DFT results

YScTl₂Te₄ [P2/m], Tl_{Y}[0], supercell of 32 atoms by PBEsol -> theoretical energy gap between occupied and unoccupied states 0.000 eV
Ca2Nb2O7 [Fd-3m], Ag substituting for Ca, 1 in 8 by HSE06 -> theoretical energy gap between occupied and unoccupied states 1.775 eV, net μ_spin per cell 1 Bohr magnetons, maximum local spin moment 0.448 Bohr magnetons
ordered NbAs₀.₃₇₅P₀.₆₂₅ [Amm2], v_{Nb}[0] (site 6 of 6), supercell of 32 atoms by OFR2 -> theoretical energy gap between occupied and unoccupied states 0.000 eV
Mg₂PN₃ [Cmc2₁], Co_{P}, 12.5% Co-doped by OFR2 -> theoretical energy gap between occupied and unoccupied states 0.843 eV